formula  functional  remark  log10 k_fwd (s⁻¹ per site, unit coverages) at 200 °C  log10 k_fwd (s⁻¹ per site, unit coverages) at 300 °C  log10 k_fwd (s⁻¹ per site, unit coverages) at 400 °C  300 °C reverse rate constant per site at unit coverages, log10(k/s⁻¹)
reaction MoCp2Cl2* + O* → Mo(cyclo[CCHCHCHCH])CpCl2* + OH* on Mo(110)  harmonic transition-state theory on r2SCAN+rVV10//rev-vdW-DF2  the same calculation in rev-vdW-DF2 missed its lab check on barriers; the path may rise further; the barrier may be far too high, as the path may not begin at the reactant's lowest pose; only an estimate, as no saddle converged; further bonds break past the saddle  4.7  6.1  7.1  -18.7